DFT results

- gas-phase ion-pair formation e⁻ + SiH3(StBu) → SiH3⁻ + StBu⁺ (rearranged) + e⁻: B2GP-PLYP-D3(BJ)//ωB97X-D3(BJ) (remark: not checked against measurements) thermochemical threshold energy at 0 K 8.67 eV
- Hf0.5Zr0.5O2, tetragonal, S.G. P42/nmc, 6.25% of cation sites occupied by Ge, εxx = εyy = -2% referred to the polar phase's (111) plane, this phase's own lowest-energy orientation, one SQS realization, Hf15Zr15Ge2O64: DFT (LDA) (remark: not checked against measurements; the tetragonal cell is distorted, and is tetragonal only on average) mean optical permittivity 5.27
- AlF + H → Al + HF (all species adsorbed on Rh(111)): harmonic transition-state theory on RPBE//rev-vdW-DF2 (remark: only an estimate, as no saddle converged) log10 of the forward rate constant in s⁻¹ (200 °C, per site at unit coverages) -11.1, log10 of the forward rate constant in s⁻¹ (300 °C, per site at unit coverages) -6.7, log10 of the forward rate constant in s⁻¹ (400 °C, per site at unit coverages) -3.6, log10 of the backward rate constant in s⁻¹ (300 °C, per site at unit coverages) 12.3
- reaction Ti(CH3CH(CH3)O)4* → Ti(CH3CH(CH3)O)3(CH3C(CH3)O)* + H* on N/Ti-terminated TiN(100): harmonic transition-state theory on optB88-vdW//rev-vdW-DF2 (remark: the same calculation in rev-vdW-DF2 missed its lab check on barriers; the barrier may be too low, as DFT didn't follow the whole path) log10 of the forward rate constant in s⁻¹ (200 °C) -5.0, log10 of the forward rate constant in s⁻¹ (300 °C) -1.9, log10 of the forward rate constant in s⁻¹ (400 °C) 0.3, log10 of the backward rate constant in s⁻¹ (300 °C, per site at unit coverages) 8.9, log10 of the reaction probability per collision from the gas (300 °C) 0.0